| compound | symmetry | system | functional | remark | magnetic moment [μ_B/atom] |
|---|---|---|---|---|---|
| Sc$_{5}$CoAg$_{4}$ | P4/mmm | - | BEEF-vdW | - | 0.05 |
| melilite-type Be$_{2}$Pr$_{2}$GeO$_{7}$ | - | - | TM | not the ground state | 0.33 |
| Fe$_{5}$GaAl$_{4}$ | P4/mmm | (110) surface, 8.1 Å film | r2SCAN | - | 1.21 |
| LaCo3Rh2 | Cmmm | - | r2SCAN | - | 1.08 |
| Fe$_{2}$Ge | - | film, in (10$\bar{1}$0) orientation,, about 11 Å thick, with Pt for the outermost Fe | HSE06 | - | 1.54 |
| Rb$_{2}$VCl$_{3}$F | Immm | (100) surface, 4.2 Å film | r2SCAN+D3(BJ)-ATM | not the ground state | 0.43 |
| L12 USn$_{3}$ | - | (111) surface, 5.2 Å film | HSE06 | not the ground state; doubtful | 0.76 |
| Fe$_{2}$Ir$_{3}$Zn | P4/mmm | (101) surface, 10.4 Å film | LDA | - | 0.74 |
| Fe$_{4}$Co$_{4}$PtNi | Amm2 | (010) surface, 7.2 Å film | BLYP | - | 1.87 |
| Fe$_{3}$Al$_{2}$Ge | P6$_{3}$/mmc | - | r2SCAN | - | 0.94 |
| Rh8Co | I4/mmm | (001) surface, 7.5 Å film | HSE06 | not the ground state | 1.42 |
| Mn2FeB2 | P4/mbm | (101) surface, 6.4 Å film | HSE06 | - | 1.63 |
| Fe$_{3}$CoNi$_{6}$ | P2$_{1}$/m | (010) surface, 4.0 Å film | PBEsol | - | 1.42 |
| GdB2 | - | (11-20) film, about 8 Å thick | HISS | - | 2.41 |
| CrZrCN | R3m | (11$\bar{2}$0) surface, 9.4 Å film | r2SCAN | not the ground state; doubtful: the cells may be in different spin or electronic states, so their differences needn't come from the stated change | 0.13 |
| Ni3Sn-type UPt$_{3}$ | - | (10$\bar{1}$0) surface, 9.8 Å film | PBEsol | - | 0.27 |
| CaLa2RhO6 | R-3 | - | TM | - | 0.10 |
| Mn$_{3}$N$_{2}$ | - | film, in (101) orientation,, about 11 Å thick, with Fe for the outermost Mn | vdW-DF-C09 | - | 0.85 |
| CsReCl6 | R-3 | (11-20) surface, 4.7 Å film | PBEsol | - | 0.25 |
| rocksalt PuSb | - | (001) surface, 6.1 Å film | r2SCAN | - | 2.50 |
| CeRuAsO | P4/nmm | - | OFR2 | - | 0.17 |
| Sc$_{5}$Co$_{4}$Sn | P4/mmm | (110) surface, 4.3 Å film | PBEsol | - | 0.14 |
| MoAu5 | Amm2 | - | r2SCAN | - | 0.19 |
| FeTeO$_{3}$F | P2$_{1}$/c | - | HSE06 | not the ground state | 0.83 |
| FeCoPtNi | R3m | (11-20) surface, 5.2 Å film | HSE06 | doubtful: the run may have ended in a false, metastable or unconverged electronic or spin state | 1.63 |
| PtNi$_{4}$ | I4/m | (110) surface, 8.0 Å film | rMS-RPBEl | - | 0.71 |
| YMnSiN | P4/nmm | (100) surface, 5.4 Å film | PBEsol | - | 0.50 |
| WCo$_{2}$Pt | I$\bar{4}$m2 | (100) surface, 3.7 Å film | LDA | doubtful: the result may owe much to the strain of another method's geometry | 0.71 |
| TiCo3Al2 | P4/mmm | - | TM | - | 0.20 |
| CoNiCuAl | F-43m | (110) surface, 6.0 Å film | r2SCAN | - | 0.38 |
| CsK$_{2}$Cr$_{3}$Te$_{6}$ | C2/m | - | r2SCAN | - | 0.75 |
| MnGa$_{2}$O$_{4}$ | C2/m | (010) surface, 6.0 Å film | r2SCAN | not the ground state | 0.71 |